DFT results

| Compound | Space group | Case | Theory | Remark | Result |
|---|---|---|---|---|---|
| CdZnO$_2$(010) slab | Pna2$_1$ | 10.3 Å thin film | HLE16 | - | VBM depth below vacuum 7.16 eV |
| chalcopyrite CuAlSe$_2$ | - | nickel at the aluminum position (NiAl), 1 out of 10 | DFT-PBEsol | doubtful: the moment doesn't fit the electron count, so bands are partly filled on this k-mesh | total magnetic moment per cell 2.337 μ_B; maximum site-projected spin moment 1.011 μ_B |
| Fe$_2$Ni$_9$As | P4/mmm | tin at the arsenic position (SnAs), 1 out of 4 | PBEsol+DMFT | - | highest long-lived on-site d-electron moment in the paramagnetic (PM) phase 2.568 μ_B; highest instantaneous on-site magnetic moment of the d electrons 2.780 μ_B |
| FeIr6Pt | P4/mmm | neutral Ir vacancy (next to 2 Fe, 8 Ir and 2 Pt), 32-atom cell | HISS | doubtful | total magnetic moment per cell 13.85 μ_B |
| Cd$_5$B$_3$O$_9$Cl | Cm | neutral vacant boron site (VB) (site 1 of 2), pure-element reservoirs, 36-atom supercell | rev-vdW-DF2 | doubtful: it includes the strain energy of another functional's geometry | E$_f$ 9.58 eV |
| CsBF$_4$ | Pnma | - | HISS | - | calculated minimum direct band gap 10.96 eV |
| Cs2NiBr5 | I4mm | (100) surface, 18.8 Å film | DFT-r2SCAN | - | VBM depth below vacuum 6.29 eV |
| Sr$_2$NbN$_3$ | C2/c | - | SCAN+rVV10 | doubtful: it includes the strain energy of another functional's geometry | enthalpy of formation -1.37 eV atom⁻¹ |
| TiMo$_3$(010) slab | P2$_1$/m | 6.6 Å thin film | DFT-r2SCAN | - | average nearest-neighbor distance 2.634 Å; slab thickness between the outermost nuclei 4.452 Å; shortest nearest-neighbor distance 2.587 Å |
| In$_3$Ga$_2$Al$_2$As$_7$ | P1 | neutral vacant indium site (VIn) (site 1 of 3), 28-atom simulation cell | DFT-r2SCAN | - | average displacement of first-nearest-neighbor atoms away from the defect site -0.252 Å; maximum displacement of a host atom from its unrelaxed position 0.333 Å |
| LaIrPtSi$_2$(100) slab | P4/nmm | 6.3 Å thin film | DFT-PBEsol | - | surface energy 1.76 J/m^2 |
| Ca$_2$CuS$_3$ | C2/m | - | MACE-MPA-0 (machine-learned potential) | - | volume 21.2 Å^3/atom |
| Sb2Se2Te | R-3m, #166 | Lu on the Sb site, 1/14 substitution | optB86b-vdW | doubtful: it includes the strain energy of another functional's geometry | ΔE$_{sub}$ -3.33 eV |
| ScNiC2 | P4/nmm | (100) surface, 5.0 Å film | DFT-PBEsol | - | calculated energy band gap 0.00 eV |
| Sn$_4$AsTe$_2$S | P2/m | neutral tin self-interstitial ($\mathrm{Sn_{i}}$), pure-element reservoirs, 32-atom supercell | r2SCAN+rVV10 | - | E$_f$ 1.58 eV |
| Ti$_3$In(111) slab | Pm-3m | 11.9 Å thin film | vdW-DF3-opt2 | doubtful: it includes the strain energy of another functional's geometry | surface energy 1.88 J/m^2 |